First-principles data

1. gas-phase reaction CH3CH2OH + SiH(NH2)3 → H2 + Si(NH2)3(OCH2CH3), second reactant: a molecular model of a hydride on nitride; surface modeled: silicon nitride: transition-state theory with Eckart tunneling on CCSD(T)//ωB97X-D3(BJ) (remark: not checked against measurements) log10 of the rate constant in cm³ molecule⁻¹ s⁻¹ (100 °C, high-pressure limit) -30.5, log10 of the rate constant in cm³ molecule⁻¹ s⁻¹ (200 °C, high-pressure limit) -27.3, log10 of the rate constant in cm³ molecule⁻¹ s⁻¹ (300 °C, high-pressure limit) -25.2, log10 of the rate constant in cm³ molecule⁻¹ s⁻¹ (400 °C, high-pressure limit) -23.7
2. protolytic elimination of CH<sub>3</sub>CHCH<sub>2</sub> from Rh(CH<sub>2</sub>CHCH<sub>2</sub>)<sub>3</sub> + H<sub>2</sub>O<sub>2</sub> to form Rh(CH<sub>2</sub>CHCH<sub>2</sub>)<sub>2</sub>(OOH) in the gas phase: transition-state theory with Eckart tunneling on PBE0-D3(BJ)//ωB97X-D3(BJ) (remark: the same calculation in ωB97M-V missed its lab check on rates) log10 of the rate constant in cm³ molecule⁻¹ s⁻¹ (100 °C, high-pressure limit) -20.2, log10 of the rate constant in cm³ molecule⁻¹ s⁻¹ (200 °C, high-pressure limit) -19.1, log10 of the rate constant in cm³ molecule⁻¹ s⁻¹ (300 °C, high-pressure limit) -18.3, log10 of the rate constant in cm³ molecule⁻¹ s⁻¹ (400 °C, high-pressure limit) -17.7